With r2SCAN+rVV10 on r2SCAN geometries, we obtain for an extra Ag atom in hydrogenated amorphous silicon carbide (SiC:H) with 42% H (charge 0, mean over cells) (remark: not checked against measurements; the glass is a bond-switching model; charge or spin leaves the guest in some cells) a migration energy barrier to a distance of 10 Å, referenced to the lowest site of 1.20 eV.

Calculations on interstitially incorporated Co in amorphous La2O3 (in charge state +1, mean value across supercells) with DD-PBE0 on r2SCAN geometries (remark: not checked against measurements; a learned potential made the glass; the glass settles at the lowest site, which raises the barrier; a lower path may be missing) yield a migration energy barrier to a distance of 10 Å, referenced to the lowest site of 2.88 eV.

Calculations on interstitially incorporated Rh in amorphous GeO2 (in charge state 0, mean value across supercells) with PBEsol on r2SCAN geometries (remark: not checked against measurements; a learned potential made the glass) yield a migration energy barrier to a distance of 10 Å, referenced to the lowest site of 1.79 eV.

Calculations on interstitially incorporated Rh in amorphous Hf2Si2O5N2 (in charge state +1, mean value across supercells) with DD-PBE0 on r2SCAN geometries (remark: not checked against measurements; a learned potential made the glass) yield a migration energy barrier to a distance of 10 Å, referenced to the lowest site of 2.04 eV.

With r2SCAN+rVV10 on r2SCAN geometries, we obtain for interstitially incorporated V in amorphous Si3N4 (in charge state 0, mean value across supercells) (remark: not checked against measurements; a learned potential made the glass; the guest binds to a flaw of the glass in some cells; a lower path may be missing) a migration energy barrier to a distance of 10 Å, referenced to the lowest site of 3.63 eV.

Calculations on an extra Rh atom in amorphous ZrSiO4 (charge 0, mean over cells) with PBEsol on r2SCAN geometries (remark: not checked against measurements; a learned potential made the glass) yield a migration energy barrier to a distance of 10 Å, referenced to the lowest site of 1.75 eV.

With DD-PBE0 on r2SCAN geometries, we obtain for interstitially incorporated Co in amorphous As2Se3 (in charge state 0, mean value across supercells) (remark: not checked against measurements; a learned potential made the glass; an electronic state is unsure; the guest binds to a flaw of the glass in some cells; a lower path may be missing) a migration energy barrier to a distance of 10 Å, referenced to the lowest site of 1.45 eV.

With r2SCAN+rVV10 on r2SCAN geometries, we obtain for an extra Rh atom in amorphous Y2Si2O7 (charge 0, mean over cells) (remark: not checked against measurements; a learned potential made the glass; a lower path may be missing) a migration energy barrier to a distance of 10 Å, referenced to the lowest site of 1.56 eV.

Calculations on interstitially incorporated La in amorphous Y2Si2O7 (in charge state +3, mean value across supercells) with HSE06 on r2SCAN geometries (remark: not checked against measurements; a learned potential made the glass; a lower path may be missing) yield a migration energy barrier to a distance of 10 Å, referenced to the lowest site of 3.95 eV.

Calculations on an extra Ni atom in amorphous Si4O5N2 (charge +1, mean over cells) with DD-PBE0 on r2SCAN geometries (remark: not checked against measurements; a learned potential made the glass) yield a migration energy barrier to a distance of 10 Å, referenced to the lowest site of 1.64 eV.

With DD-PBE0 on r2SCAN geometries, we obtain for an extra Ag atom in amorphous Si4O5N2 (charge +1, mean over cells) (remark: not checked against measurements; a learned potential made the glass) a migration energy barrier to a distance of 10 Å, referenced to the lowest site of 0.90 eV.

With PBEsol on r2SCAN geometries, we obtain for interstitially incorporated Ni in amorphous AlN (in charge state 0, mean value across supercells) (remark: not checked against measurements; a learned potential made the glass; a lower path may be missing) a migration energy barrier to a distance of 10 Å, referenced to the lowest site of 2.65 eV.

Calculations on an extra Na atom in amorphous HfSiO4 (charge +1, mean over cells) with r2SCAN+rVV10 on r2SCAN geometries (remark: not checked against measurements; a learned potential made the glass; a lower path may be missing) yield a migration energy barrier to a distance of 10 Å, referenced to the lowest site of 1.55 eV.

With PBEsol on r2SCAN geometries, we obtain for an extra Zn atom in hydrogenated amorphous silicon, with 10% H (charge 0, mean over cells) (remark: not checked against measurements; a learned potential made the glass; a saddle is unconfirmed; a lower path may be missing; may be too low, as a lower state was found) a migration energy barrier to a distance of 10 Å, referenced to the lowest site of 1.66 eV.

With HSE06 on r2SCAN geometries, we obtain for interstitially incorporated Ni in amorphous MgSiO3 (in charge state +1, mean value across supercells) (remark: not checked against measurements; a learned potential made the glass) a migration energy barrier to a distance of 10 Å, referenced to the lowest site of 1.84 eV.

Calculations on an extra Sn atom in amorphous SiO2 with one OH group per six Si (in charge state 0, mean value across supercells) with r2SCAN+rVV10 on r2SCAN geometries (remark: not checked against measurements; the glass is a bond-switching model; a lower path may be missing) yield a migration energy barrier to a distance of 10 Å, referenced to the lowest site of 2.58 eV.